Within HSE06 ΔSCF, a Si atom (bonded to 3 Si at 2.37 to 2.48 Å; 2.1 Å from the defect's centre; 8.6 Å into the Si from the interface) at a Si vacancy (charge +1; spin moment 1 μB; 7.6 Å into the Si from the interface) in a stack of SiO2/Si(001) under 1.5% biaxial tension (remark: atoms' shifts narrowly missed their lab check; one small model of the interface; the mean of any spin-split line; the frozen core made Si's shifts 12% too large in test molecules) is found to have a Si 2p core-level shift relative to the mean binding energy inside defect-free Si of 0.55 eV.